* BaMgZn2 (R3m), -2% uniaxial strain along [0001]: r²SCAN lattice constant a 4.516 Å, lattice constant c 18.41 Å, density 4.481 g/cm³, mean distance to the nearest neighbour 2.862 Å, shortest distance from Zn to its first shell of neighbours 2.609 Å, longest distance from Zn to its first shell of neighbours 2.792 Å